ScPt$_{6}$Sn (space group P4/mmm) by r²SCAN (remark: metallic, and in good metals electrons carry most of the heat) => Pugh's ductility index (B/G) 2.79, v$_{l}$ 4.33 km/s, v$_{t}$ 2.13 km/s, average acoustic velocity 2.40 km/s, Θ$_{D}$ 283 K, minimum lattice contribution to the thermal conductivity 0.75 W/m·K
Sc$_{3}$Mg$_{2}$Pd$_{2}$ (space group C2/m) by r²SCAN (remark: metallic, and in good metals electrons carry most of the heat) => Pugh's ductility index (B/G) 2.30, v$_{l}$ 4.83 km/s, v$_{t}$ 2.54 km/s, average acoustic velocity 2.84 km/s, Θ$_{D}$ 307 K, minimum lattice contribution to the thermal conductivity 0.73 W/m·K
TiCrFeAl (space group F-43m) by r²SCAN => Pugh's ductility index (B/G) 1.30, v$_{l}$ 7.12 km/s, v$_{t}$ 4.38 km/s, average acoustic velocity 4.83 km/s, Θ$_{D}$ 608 K, minimum lattice contribution to the thermal conductivity 1.6 W/m·K
ScRuIrAl (space group F-43m) by r²SCAN (remark: metallic, and in good metals electrons carry most of the heat) => Pugh's ductility index (B/G) 2.23, v$_{l}$ 5.54 km/s, v$_{t}$ 2.94 km/s, average acoustic velocity 3.28 km/s, Θ$_{D}$ 398 K, minimum lattice contribution to the thermal conductivity 1.1 W/m·K
Sc$_{4}$SnGeC$_{2}$ (space group P-6m2) by r²SCAN (remark: metallic, and in good metals electrons carry most of the heat) => Pugh's ductility index (B/G) 1.42, v$_{l}$ 6.57 km/s, v$_{t}$ 3.96 km/s, average acoustic velocity 4.38 km/s, Θ$_{D}$ 503 K, minimum lattice contribution to the thermal conductivity 1.2 W/m·K
ZrTiAu$_{4}$ (space group P4/mmm) by r²SCAN (remark: metallic, and in good metals electrons carry most of the heat) => Pugh's ductility index (B/G) 3.76, v$_{l}$ 3.87 km/s, v$_{t}$ 1.71 km/s, average acoustic velocity 1.93 km/s, Θ$_{D}$ 220 K, minimum lattice contribution to the thermal conductivity 0.59 W/m·K
Sr2Co2Ge2C (space group C2/m) by r²SCAN (remark: metallic, and in good metals electrons carry most of the heat) => Pugh's ductility index (B/G) 1.62, v$_{l}$ 4.48 km/s, v$_{t}$ 2.61 km/s, average acoustic velocity 2.89 km/s, Θ$_{D}$ 323 K, minimum lattice contribution to the thermal conductivity 0.76 W/m·K
Sr2LaTaN4 (space group Pmn21) by r²SCAN => Pugh's ductility index (B/G) 5.42, v$_{l}$ 4.26 km/s, v$_{t}$ 1.64 km/s, average acoustic velocity 1.86 km/s, Θ$_{D}$ 205 K, minimum lattice contribution to the thermal conductivity 0.58 W/m·K
Pd$_{8}$Zn$_{2}$Al (space group C2/m) by r²SCAN (remark: metallic, and in good metals electrons carry most of the heat) => Pugh's ductility index (B/G) 3.57, v$_{l}$ 4.73 km/s, v$_{t}$ 2.14 km/s, average acoustic velocity 2.41 km/s, Θ$_{D}$ 294 K, minimum lattice contribution to the thermal conductivity 0.84 W/m·K
Sr$_{4}$ScIn$_{5}$ (space group P4/mmm) by r²SCAN (remark: metallic, and in good metals electrons carry most of the heat) => Pugh's ductility index (B/G) 1.76, v$_{l}$ 3.50 km/s, v$_{t}$ 1.99 km/s, average acoustic velocity 2.21 km/s, Θ$_{D}$ 210 K, minimum lattice contribution to the thermal conductivity 0.42 W/m·K
BiPtTe (space group P3m1) by r2SCAN+rVV10 (remark: metallic, and in good metals electrons carry most of the heat) => Pugh's ductility index (B/G) 3.05, v$_{l}$ 2.70 km/s, v$_{t}$ 1.29 km/s, average acoustic velocity 1.45 km/s, Θ$_{D}$ 146 K, minimum lattice contribution to the thermal conductivity 0.34 W/m·K
LaMgAg$_{4}$ (space group F-43m) by r²SCAN (remark: metallic, and in good metals electrons carry most of the heat) => Pugh's ductility index (B/G) 2.66, v$_{l}$ 3.85 km/s, v$_{t}$ 1.93 km/s, average acoustic velocity 2.16 km/s, Θ$_{D}$ 232 K, minimum lattice contribution to the thermal conductivity 0.56 W/m·K
HfZn2Ge2 (space group Cmcm) by r²SCAN (remark: metallic, and in good metals electrons carry most of the heat) => Pugh's ductility index (B/G) 2.51, v$_{l}$ 4.29 km/s, v$_{t}$ 2.19 km/s, average acoustic velocity 2.46 km/s, Θ$_{D}$ 288 K, minimum lattice contribution to the thermal conductivity 0.75 W/m·K
LaRhPdSn2 (space group P4/nmm) by r²SCAN (remark: metallic, and in good metals electrons carry most of the heat) => Pugh's ductility index (B/G) 2.94, v$_{l}$ 4.26 km/s, v$_{t}$ 2.06 km/s, average acoustic velocity 2.32 km/s, Θ$_{D}$ 245 K, minimum lattice contribution to the thermal conductivity 0.59 W/m·K
Sn$_{2}$OF$_{5}$ (space group C2/m) by r²SCAN => Pugh's ductility index (B/G) 2.18, v$_{l}$ 4.26 km/s, v$_{t}$ 2.27 km/s, average acoustic velocity 2.54 km/s, Θ$_{D}$ 312 K, minimum lattice contribution to the thermal conductivity 0.83 W/m·K
Na3MoO4F (space group Pnma) by r²SCAN => Pugh's ductility index (B/G) 1.75, v$_{l}$ 4.69 km/s, v$_{t}$ 2.67 km/s, average acoustic velocity 2.97 km/s, Θ$_{D}$ 360 K, minimum lattice contribution to the thermal conductivity 0.93 W/m·K
YAuO$_{3}$ (space group P2$_{1}$/m) by r²SCAN => Pugh's ductility index (B/G) 2.04, v$_{l}$ 4.87 km/s, v$_{t}$ 2.65 km/s, average acoustic velocity 2.96 km/s, Θ$_{D}$ 377 K, minimum lattice contribution to the thermal conductivity 1.0 W/m·K
CaScNi2Ge2 (space group P-3m1) by r²SCAN (remark: metallic, and in good metals electrons carry most of the heat) => Pugh's ductility index (B/G) 1.68, v$_{l}$ 5.36 km/s, v$_{t}$ 3.09 km/s, average acoustic velocity 3.43 km/s, Θ$_{D}$ 394 K, minimum lattice contribution to the thermal conductivity 0.96 W/m·K
BeAs$_{2}$ (space group P2$_{1}$/c) by r²SCAN => Pugh's ductility index (B/G) 1.35, v$_{l}$ 5.57 km/s, v$_{t}$ 3.40 km/s, average acoustic velocity 3.75 km/s, Θ$_{D}$ 417 K, minimum lattice contribution to the thermal conductivity 0.96 W/m·K
In2TiO5 (space group Cmcm) by r²SCAN => Pugh's ductility index (B/G) 3.10, v$_{l}$ 6.61 km/s, v$_{t}$ 3.14 km/s, average acoustic velocity 3.53 km/s, Θ$_{D}$ 444 K, minimum lattice contribution to the thermal conductivity 1.3 W/m·K
Ba3O7RuSn (space group No. 107) by r²SCAN (remark: metallic, and in good metals electrons carry most of the heat) => Pugh's ductility index (B/G) 1.95, v$_{l}$ 5.59 km/s, v$_{t}$ 3.09 km/s, average acoustic velocity 3.44 km/s, Θ$_{D}$ 416 K, minimum lattice contribution to the thermal conductivity 1.1 W/m·K
Cd$_{4}$SeS$_{3}$ (space group Pmn2$_{1}$) by r2SCAN+rVV10 => Pugh's ductility index (B/G) 3.95, v$_{l}$ 4.02 km/s, v$_{t}$ 1.75 km/s, average acoustic velocity 1.97 km/s, Θ$_{D}$ 199 K, minimum lattice contribution to the thermal conductivity 0.48 W/m·K
YPdAu$_{4}$ (space group R3m) by r²SCAN (remark: metallic, and in good metals electrons carry most of the heat) => Pugh's ductility index (B/G) 4.22, v$_{l}$ 3.50 km/s, v$_{t}$ 1.49 km/s, average acoustic velocity 1.68 km/s, Θ$_{D}$ 188 K, minimum lattice contribution to the thermal conductivity 0.51 W/m·K
Ba$_{3}$Ca$_{2}$Bi$_{3}$ (space group P6$_{3}$/mcm) by r2SCAN+rVV10 (remark: metallic, and in good metals electrons carry most of the heat) => Pugh's ductility index (B/G) 1.62, v$_{l}$ 3.00 km/s, v$_{t}$ 1.75 km/s, average acoustic velocity 1.94 km/s, Θ$_{D}$ 170 K, minimum lattice contribution to the thermal conductivity 0.31 W/m·K